Calculated properties

According to r²SCAN, Mn_Ga in beta-Ga2O3 (C2/m, monoclinic) (on the Ga site with 6 O neighbours at a mean 2.00 Å, net spin 3 μB at charge +1 and 4 μB at charge 0) (remark: the host also self-traps holes; such energies were too low in their lab check) has a vertical PL energy, valence band hole captured by the defect at q = 0 of 0.72 eV. At the HSE06 level, Hg_Hf in monoclinic HfO2 (net spin 1 μB at charge +1 and 0 μB at charge 0) (remark: the host also self-traps holes; such energies were too low in their lab check) shows a vertical PL energy, valence band hole captured by the defect at q = 0 of 0.19 eV and a vertical photoionization energy for hole emission from charge state +1 of 2.31 eV. At the DD-r²SCAN level, In_Zr in baddeleyite (ZrO2) (net spin 2 μB at charge +1 and 1 μB at charge 0) (remark: the same atoms are lower as another defect; such values missed their lab check) shows a vertical emission energy for radiative electron capture at charge state +1 of 3.90 eV. According to r²SCAN, Au_i in α-quartz SiO2 (P3221, trigonal) (net spin 1 μB at charge +2 and 0 μB at charge +1) (remark: one charge would lose its carrier to a band; such energies were too low in their lab check) has a vertical emission energy for radiative electron capture at charge state +2 of 5.59 eV and a vertical photoionization energy for hole emission from charge state +2 of 1.01 eV. According to HISS, C_i in β-Si3N4 (net spin 1 μB at charge -3 and 0 μB at charge -4, in a metastable form at charge -3) (remark: one charge is never the lowest (negative U); the same atoms are lower as another defect; an unsure charge correction; such values missed their lab check) has a vertical emission energy for radiative electron capture at charge state -3 of 0.30 eV, an optical ionization energy (vertical) for electron detrapping from charge -4 of 3.48 eV, a vertical PL energy, valence band hole captured by the defect at q = -4 of 3.15 eV and a vertical photoionization energy for hole emission from charge state -3 of 6.32 eV. According to HISS, the Cu_i–C_Si pair in diamond cubic Si (Fd-3m, cubic) (net spin 1 μB at charge 0 and 0 μB at charge -1, in a metastable form at charge 0) (remark: one charge is never the lowest (negative U); the pair isn't bound at some charges; such values missed their lab check) has a vertical emission energy for radiative electron capture at charge state 0 of 0.09 eV, an optical ionization energy (vertical) for electron detrapping from charge -1 of 0.84 eV, a vertical PL energy, valence band hole captured by the defect at q = -1 of 0.58 eV and a vertical photoionization energy for hole emission from charge state 0 of 1.33 eV. At the HSE06 level, Ni on Si's site in 4H-SiC (P63mc) (on the hexagonal site of Si, net spin 1 μB at charge +1 and 2 μB at charge 0) (remark: such energies were too low in their lab check) shows a vertical emission energy for radiative electron capture at charge state +1 of 2.44 eV, an optical ionization energy (vertical) for electron detrapping from charge 0 of 3.01 eV, a vertical PL energy, valence band hole captured by the defect at q = 0 of 0.13 eV and a vertical photoionization energy for hole emission from charge state +1 of 0.70 eV. According to r²SCAN, S_O in alpha-Al2O3 (net spin 1 μB at charge +3 and 0 μB at charge +2, in a metastable form at charge +2) (remark: it has rearranged away from the named sites; one charge is never the lowest (negative U); such energies were too low in their lab check) has a vertical emission energy for radiative electron capture at charge state +3 of 3.41 eV and a vertical photoionization energy for hole emission from charge state +3 of 3.74 eV. According to HSE06, Ga_N in wurtzite GaN (P63mc, hexagonal) (net spin 1 μB at charge +3 and 2 μB at charge +2, in a metastable form at charge +2) (remark: one charge is never the lowest (negative U); such energies were too low in their lab check) has a vertical emission energy for radiative electron capture at charge state +3 of 0.74 eV, an optical ionization energy (vertical) for electron detrapping from charge +2 of 3.00 eV, a vertical PL energy, valence band hole captured by the defect at q = +2 of 0.21 eV and a vertical photoionization energy for hole emission from charge state +3 of 2.48 eV.